Computed values

1. MgLa$_{4}$Co (space group F$\bar{4}$3m), Fe at the Co position (Fe$_{\mathrm{Co}}$), 1 in every 4 substituted: vdW-DF2 D(E) averaged from about 0.4 eV below to about 0.4 eV above E$_{F}$ 1.199 states/eV per atom
2. Cr$_{15}$Sb (space group Immm), dopants close together: GGA-PBEsol D(E) averaged from about 0.4 eV below to about 0.4 eV above E$_{F}$ 0.875 states/eV per atom, pair association energy (negative favors association) 0.862 eV
3. RhPt$_{2}$Bi$_{4}$ (space group C2/m): vdW-DF2 D(E) averaged from about 0.2 eV below to about 0.2 eV above E$_{F}$ 0.513 states/eV per atom
4. InGa$_{2}$B$_{2}$N$_{5}$ (space group P1): r2SCAN meta-GGA avg. distance from B to its 4 NNs 1.639 Å
5. KTlSe$_{3}$ (space group Cmc2$_{1}$), (110) face, 18.0 Å slab: WC calculated energy gap 0.62 eV
6. AgCuO$_{2}$ (space group P2$_{1}$/c), (001) face, 4.8 Å slab: GGA-PBEsol nearest-neighbor distance averaged over all atoms 1.870 Å, film thickness (nucleus to nucleus) 3.643 Å, smallest interatomic separation 1.790 Å
7. Sn$_{2}$Ge$_{2}$BSi$_{7}$ (space group Cm), large pair separation: PET-OMat-S (machine-learned potential) pair association energy (negative favors association) -0.365 eV
8. NiAs-type BaO, (10$\bar{1}$0) face, 16.2 Å slab: rigid-ion Morse (force field) surface energy 0.85 J m⁻²